{"compound": "Bi2Se3 (bismuth selenide)", "space_group": "P21/m", "system": "neutral bismuth monovacancy (site 1 of 2), 40-atom cell", "method": "DFT-r2SCAN", "mean outward shift of the defect site's first shell of neighbours [Å]": -0.427, "largest shift of a host atom [Å]": 2.436}
{"compound": "CaRuO4", "space_group": "I41", "system": "neutral O vacancy, 24-atom cell", "method": "DFT-r2SCAN", "mean outward shift of the defect site's first shell of neighbours [Å]": -0.012, "largest shift of a host atom [Å]": 0.497}
{"compound": "Al2BP2As", "space_group": "P3m1", "system": "neutral arsenic monovacancy, 54-atom cell", "method": "DFT-r2SCAN", "mean outward shift of the defect site's first shell of neighbours [Å]": 0.199, "largest shift of a host atom [Å]": 0.413}
{"compound": "Pd3Au4", "space_group": "Immm", "system": "neutral Pd vacancy (next to 9 Au and 3 Pd), 35-atom cell", "method": "DFT-r2SCAN", "mean outward shift of the defect site's first shell of neighbours [Å]": -0.035, "largest shift of a host atom [Å]": 0.055}
{"compound": "Fe6IrGa", "space_group": "R-3m", "system": "neutral iron antisite on the gallium site, 32-atom cell", "method": "DFT-r2SCAN", "mean outward shift of the defect site's first shell of neighbours [Å]": -0.044, "largest shift of a host atom [Å]": 0.046}
{"compound": "copper aluminate spinel", "system": "neutral copper antisite on the aluminum site, 28-atom cell", "method": "DFT-r2SCAN", "mean outward shift of the defect site's first shell of neighbours [Å]": 0.086, "largest shift of a host atom [Å]": 0.094}
{"compound": "TaNb2VN4", "space_group": "P3m1", "system": "neutral V vacancy, 32-atom cell", "method": "DFT-r2SCAN", "mean outward shift of the defect site's first shell of neighbours [Å]": 0.113, "largest shift of a host atom [Å]": 0.139}
{"compound": "Mg2Ir5AlB2", "space_group": "P4/mbm", "system": "neutral magnesium antisite on the iridium site (4-fold site), 40-atom cell", "method": "DFT-r2SCAN", "mean outward shift of the defect site's first shell of neighbours [Å]": 0.138, "largest shift of a host atom [Å]": 0.146}
{"compound": "Mg3Pd2Ag3", "space_group": "P-62m", "system": "neutral silver monovacancy, 24-atom cell", "method": "DFT-r2SCAN", "mean outward shift of the defect site's first shell of neighbours [Å]": -0.015, "largest shift of a host atom [Å]": 0.087}
{"compound": "MgScAu2Si2", "space_group": "P-6m2", "system": "neutral gold antisite on the scandium site, 24-atom cell", "method": "DFT-r2SCAN", "mean outward shift of the defect site's first shell of neighbours [Å]": 0.026, "largest shift of a host atom [Å]": 0.706}
{"compound": "CeRu2P2", "space_group": "I4/mmm", "system": "neutral cerium monovacancy, 25-atom cell", "method": "DFT-PBEsol", "mean outward shift of the defect site's first shell of neighbours [Å]": 0.004, "largest shift of a host atom [Å]": 0.039}
{"compound": "SrPdTe", "space_group": "P-6m2", "system": "neutral strontium monovacancy (site 1 of 2), 36-atom cell", "method": "DFT-r2SCAN", "mean outward shift of the defect site's first shell of neighbours [Å]": 0.013, "largest shift of a host atom [Å]": 0.079}
{"compound": "Hf4TiCrC4", "space_group": "C2/m", "system": "neutral C vacancy (next to 1 Cr, 3 Hf and 2 Ti), 30-atom cell", "method": "DFT-r2SCAN", "mean outward shift of the defect site's first shell of neighbours [Å]": 0.076, "largest shift of a host atom [Å]": 0.185}
{"compound": "LaAuOS", "space_group": "Cmme", "system": "neutral lanthanum monovacancy, 32-atom cell", "method": "DFT-r2SCAN", "mean outward shift of the defect site's first shell of neighbours [Å]": 0.267, "largest shift of a host atom [Å]": 0.267}
{"compound": "ScHfPt4In2", "space_group": "P-6m2", "system": "neutral In-on-Pt antisite (next to 1 Hf, 3 In, 4 Pt and 3 Sc), 32-atom cell", "method": "DFT-r2SCAN", "mean outward shift of the defect site's first shell of neighbours [Å]": 0.070, "largest shift of a host atom [Å]": 0.237}
{"compound": "HfSnS3Te", "space_group": "Cm", "system": "neutral sulfur monovacancy (site 6 of 6), 24-atom cell", "method": "r²SCAN+D3(BJ)", "mean outward shift of the defect site's first shell of neighbours [Å]": 0.056, "largest shift of a host atom [Å]": 0.129}
{"compound": "Mg2Co3CuO8", "space_group": "R3m", "system": "neutral copper antisite on the magnesium site (6-fold site), 28-atom cell", "method": "DFT-r2SCAN", "mean outward shift of the defect site's first shell of neighbours [Å]": -0.024, "largest shift of a host atom [Å]": 0.056}
{"compound": "Sc3Pd12Sb", "space_group": "P4/mmm", "system": "neutral palladium monovacancy (site 5 of 5), 32-atom cell", "method": "DFT-r2SCAN", "mean outward shift of the defect site's first shell of neighbours [Å]": -0.043, "largest shift of a host atom [Å]": 0.194}
{"compound": "Y3AlO", "space_group": "Pm-3m", "system": "neutral aluminum antisite on the yttrium site, 40-atom cell", "method": "DFT-r2SCAN", "mean outward shift of the defect site's first shell of neighbours [Å]": 0.019, "largest shift of a host atom [Å]": 0.127}
{"compound": "Mg3PdGa2Al3", "space_group": "P31m", "system": "neutral Al vacancy, 27-atom cell", "method": "DFT-r2SCAN", "mean outward shift of the defect site's first shell of neighbours [Å]": -0.023, "largest shift of a host atom [Å]": 0.080}
{"compound": "CoNi6Cu", "space_group": "P4/mmm", "system": "neutral copper antisite on the nickel site (next to 4 Co and 8 Ni), 32-atom cell", "method": "DFT-r2SCAN", "mean outward shift of the defect site's first shell of neighbours [Å]": 0.013, "largest shift of a host atom [Å]": 0.021}
{"compound": "TiV3In2C2", "space_group": "P3m1", "system": "neutral In-on-Ti antisite, 32-atom cell", "method": "DFT-r2SCAN", "mean outward shift of the defect site's first shell of neighbours [Å]": 0.100, "largest shift of a host atom [Å]": 0.112}
{"compound": "Mg3Cd3S5Se", "space_group": "Pm", "system": "neutral magnesium monovacancy (site 1 of 3), 24-atom cell", "method": "DFT-r2SCAN", "mean outward shift of the defect site's first shell of neighbours [Å]": 0.081, "largest shift of a host atom [Å]": 0.354}
{"compound": "Ba2UCoS6", "space_group": "Fm-3m", "system": "neutral uranium monovacancy, 40-atom cell", "method": "DFT-PBEsol", "mean outward shift of the defect site's first shell of neighbours [Å]": -0.027, "largest shift of a host atom [Å]": 0.218}